Simulation summary

[RPBE on r2SCAN+rVV10 geometries] a shorted capacitor of polar (Pca21) Hf0.5Zr0.5O2 (001) between Ti-ended TiN(111) electrodes, 8 cation planes thick, ordered alloy, rock-salt TiN strained to fit the film, abrupt single-domain model, polarization counted from cubic fluorite, with 1/6 O added for each outermost cation at its top interface (remark: not checked against measurements; sensitive to spin): difference in average electron barrier height of the two interfaces (polarization up minus down) = 0.19 eV
[r2SCAN+rVV10] ferroelectric o-phase (Pca21) Hf0.5Zr0.5O2 (001) layer between two grounded Mo (110) contacts, 8 cation planes thick, ordered alloy, bcc Mo strained to fit the film, abrupt single-domain model, polarization counted from cubic fluorite, with 1/2 O added and 1/2 H added for each outermost cation at its top interface (remark: not checked against measurements): difference in average electron barrier height of the two interfaces (polarization up minus down) = -0.07 eV, energy per unit area for upward polarization relative to downward = -0.03 J/m^2, top-electrode voltage needed to cancel the built-in energy bias between the two polarities, to first order = 0.03 V
[LDA on r2SCAN+rVV10 geometries] a shorted capacitor of wurtzite Al0.67Sc0.33N (0001) between Al(111) electrodes, 8 cation planes thick, ordered alloy with zigzag chains of the rarer cation, fcc Al strained to fit the film, abrupt single-domain model, with 2/3 N added for each outermost cation at its top interface (remark: not checked against measurements; an electrode reconstructed): difference in average electron barrier height of the two interfaces (polarization up minus down) = -0.02 eV, energy per unit area for upward polarization relative to downward = -0.14 J/m^2
[PBEsol on r2SCAN+rVV10 geometries] ferroelectric o-phase (Pca21) Hf0.5Zr0.5O2 (111) layer between two grounded Ru (0001) contacts, 6 cation planes thick, ordered alloy, hcp Ru strained to fit the film, abrupt single-domain model, polarization counted from cubic fluorite, with 1/4 O added for each outermost cation at its top interface (remark: not checked against measurements): difference in average electron barrier height of the two interfaces (polarization up minus down) = -0.06 eV, energy per unit area for upward polarization relative to downward = -0.34 J/m^2
[TASK on r2SCAN+rVV10 geometries] a shorted capacitor of polar (Pca21) Hf0.5Zr0.5O2 (001) between W(110) electrodes, 8 cation planes thick, ordered alloy, bcc W strained to fit the film, abrupt single-domain model, polarization counted from cubic fluorite, with 1/2 N added for each outermost cation at its top interface (remark: not checked against measurements): difference in average electron barrier height of the two interfaces (polarization up minus down) = -0.16 eV